Crystal & Symmetry & expt. & Functional & Remark & Formation energy per atom [eV per atom] \\
\hline
Au$_{3}$PS$_{3}$ & R3c, #161 & - & DFT (r2SCAN) & - & -0.1 \\
lanthanum ruthenium aluminum oxide (La$_{2}$RuAlO$_{6}$) & P4/mmm, #123 & - & DFT-PBE & - & -2.6 \\
molybdenum chromium nitride (Mo$_{7}$CrN$_{8}$) & Cm, #8 & - & PET-OMat-S (machine-learned potential) & - & -0.5 \\
MgY2VO6 & P21/c & - & PBE+U & - & -3.4 \\
CoPb intermetallic & Pm-3m, #221 & - & DFT (LDA) & - & 0.6 \\
ordered Ba$_{0.5}$Sr$_{0.5}$HfO$_{3}$ & P4/mmm, #123 & - & SCAN & doubtful: it includes the strain energy of another functional's geometry & -3.7 \\
BrCs$_{2}$I$_{5}$Zr & I4mm, #107 & - & PET-OMAD-S (machine-learned potential) & - & -1.5 \\
GePbSi$_{4}$ & Imm2, #44 & - & PET-MAD-S 1.6 (machine-learned potential) & - & 0.2 \\
ordered TlSn$_{0.5}$Ge$_{0.5}$Cl$_{3}$ & Pm, #6 & - & DFT (r2SCAN) & - & -1.1 \\
Al4PAs3 & Pmm2 & - & PET-OMat-S (machine-learned potential) & - & -0.5 \\
PdAgCuIn & P3m1 & - & PET-OMAD-S (machine-learned potential) & - & 0.0 \\
RuO2 & P42/mnm & formation enthalpy -72.8 kcal/mol (298 K) & DFT-PBEsol & - & -1.1 \\
rubidium manganese tin oxide (Rb$_{2}$MnSn$_{2}$O$_{6}$) & C222$_{1}$, #20 & - & PBE+U & - & -1.9 \\
Bi$_{2}$Se$_{2}$SnTe$_{2}$ & R3m, #160 & - & rev-vdW-DF2 & - & -0.3 \\
ordered Sn$_{0.5}$Ge$_{2.5}$N$_{4}$ & I-4, #82 & - & PET-MAD-S 1.6 (machine-learned potential) & - & 0.0 \\
calcium zinc manganese oxide (Ca$_{3}$ZnMnO$_{6}$) & R-3c, #167 & - & PBE+U & - & -2.7 \\